DFT results

Task: estimate the r²SCAN+rVV10 result for 1,3-dimethylimidazol-2-ylidene adsorbed on amorphous Al2O3 with 7.2 OH per nm² (coverage 0.90 per nm², intact) (remark: not checked against measurements; one small patch, and a learned potential made the glass; the surface is metastable, as it has a lower form).
Answer: adsorbate binding energy Eb (more negative = stronger binding) -1.90 eV

Q: What does r²SCAN+rVV10 give for F-substituted GaN(0001) (5.7 NH2 replaced per nm², top Ga initially 75% NH2-capped and 25% NH3-capped) (1.05 nm² surface cell) (remark: from a provisional projection; the polar slab has an unscreened field)?
A: The average ICOHP of the F-Ga bonds for added F coordinated to 1 Ga is -6.51 eV and the average F–Ga ICOBI of added F atoms coordinated to 1 Ga is 0.58.

Task: estimate the HSE06 result for the C-N pair (C_i–N_Si) in diamond cubic silicon (space group Fd-3m, cubic) (charge-state-specific ground-state geometry).
Answer: relaxation volume in charge state +1 with the Fermi level at the valence band maximum -18.6 Å^3, V_rel (q = +1, EF = CBM) -21.5 Å^3, (dE_f/dε_∥)_min over orientations, (001) biaxial strain, tension positive, q = +1, EF = E_VBM 51 meV/%, max. slope of formation energy vs. (001) biaxial tensile strain across orientational variants of the defect, q = +1, EF = VBM 329 meV/%, strain derivative of the defect formation energy for uniaxial stress along [110] (tensile strain positive), charge state +1, EF at the VBM, minimum over defect orientations 11 meV/% and maximum strain derivative of the defect formation energy over orientations, uniaxial tension along [110], charge state +1, Fermi level at the VBM 223 meV/%

Task: estimate the r²SCAN+rVV10 result for the band of the Al-N stretch of NH2 bonded to Al (mixed with the rock of NH2 bonded to Al; motion of the slab's own bonds; the higher in wavenumber of 2 such; one mode per cell) at the reacting site before the step N-H* + Hf(NMe2)4 → N-Hf(NMe2)3* + HNMe2 on saturated AlN(10-10) with one Al–NH2 bond per topmost Al and one N–H bond per topmost N (cell area 0.9 nm²) (remark: not checked against measurements).
Answer: IR intensity per cell with the field normal to the surface 33 km/mol

Q: What does HISS give for an O(Hf)3 dangling-bond defect near the a-HfO2/ML-WS2 interface (depth in a-HfO2 = 1.9 Å, relative to interface 1) (remark: one site in one model; shallow levels aren't counted)?
A: The stable charge state across the band gap of monolayer WS2 is -1 e.

Task: estimate the HSE06 result for a vacancy of Ga in zinc-blende GaAs (space group F-43m) (net spin 3 μB at charge 0 and 2 μB at charge -1) (remark: the spin is unsure).
Answer: ΔQ (0/-1) 3.51 amu^½ Å and largest shift in atomic position between the relaxed 0 and -1 charge states 0.26 Å

Q: What does ωB97M-V//ωB97X-D3(BJ) give for the gas-phase ion-pair formation e⁻ + HfH(NMe2)3 → HfH(NMe2)2⁺ + NMe2⁻ + e⁻ (remark: not checked against measurements)?
A: The 0 K thermochemical limit for the reaction is 9.57 eV.

Q: What does PBE0-D3(BJ)//ωB97X-D3(BJ) give for gas-phase ligand exchange between RhF6 and AlH(CH3)2 to form RhHF5 and Al(CH3)2F (remark: not checked against measurements; a species has a lower, rearranged form)?
A: The ΔHr(T = 298 K) is -247.5 kJ mol⁻¹.

Q: What does PBE0-D3(BJ)/SMD//B3LYP-D4 with 12 explicit outer waters give for 1:1 complex formation in water (MoO2(OH)2(H2O) + H4SiO4 ⇄ MoO2(H3SiO4)(OH)(H2O)2) (ligand, in any protonation state: silicate) (remark: not checked against measurements, and ωB97M-V/SMD's mean absolute error on binding constants is 1.8 log units)?
A: The log K value for the reaction at 25 °C is 1.4.

Task: estimate the r²SCAN-D4//PBE0-D3(BJ) result for the gas-phase reaction ZrF4(PH3) → ZrF4 + PH3 (remark: not checked against measurements).
Answer: BDE at 298 K 36.9 kJ mol⁻¹

Task: estimate the PBEsol result for interstitial B at the (114)[1-10] symmetric tilt grain boundary in C11b WSi2 (one solute atom per 0.82 nm²) (remark: not checked against measurements).
Answer: lowest segregation energy relative to an interstitial site in bulk WSi2 (negative = favored) -2.17 eV

Task: estimate the r²SCAN-D4//ωB97X-D3(BJ) result for the gas-phase dissociative electron attachment e⁻ + GeCl3(OPh) → GeCl2(OPh)⁻ + Cl (remark: not checked against measurements).
Answer: 0 K thermochemical limit for the reaction 0.08 eV